First-principles data

Crystal; Symmetry; Case; Theory; Remark; Result
AgCd₂GaO₄ (silver cadmium gallium oxide); I-42m; (1 0 0) facet, thickness t = 5.1 Å; DFT (r2SCAN); -; electron affinity 5.23 eV
ScAgCuIn intermetallic; F-43m; (1 1 0) facet, thickness t = 6.9 Å; DFT-PBEsol; -; surface energy 1.33 J/m²
CaNi₂Ga₂ intermetallic; P4/nmm; (1 0 0) facet, thickness t = 8.2 Å; rev-vdW-DF2; -; work function 4.05 eV
BSi2As; I-42d; -; hybrid DFT (HSE06); -; theoretical band gap 0.66 eV
BaSrCdPBi; Cmc2₁; (1 0 0) facet, thickness t = 9.2 Å; HISS; -; theoretical smallest direct gap 0.979 eV
L12 titanium trialuminide; -; Cd dopant on a Ti site, Cd doping level: 25%; DFT (r2SCAN); -; "lattice constant a 4.012 Å; mean distance from the doped site to its 12 nearest neighbours 2.875 Å; change in volume per atom 4.274 %"
ordered Hf₀.₂Ti₀.₈C; I4/m; (0 0 1) facet, thickness t = 8.7 Å; DFT-PBEsol; doubtful; work function 4.33 eV
NbTe3; P21/m; -; DFT (LDA); -; density of states within about 0.4 eV of the Fermi level 0.525 states/eV per atom
Ba₄SnPbBi₅ intermetallic; Pm; -; r2SCAN+rVV10+SOC; doubtful: it includes the strain energy of another functional's geometry; formation energy -0.82 eV per atom
TaW₂Mo₂ intermetallic; R-3m; -; r2SCAN+SOC; -; volume 16.2 Å³ per atom
ordered NaBr₀.₂I₀.₈; I4/mmm; (1 1 0) facet, thickness t = 12.7 Å; DFT (r2SCAN); -; theoretical smallest direct gap 4.562 eV
CdSbO2Cl; P21/m; (110) surface, 9.9 Å film; DFT (LDA); -; theoretical smallest direct gap 2.440 eV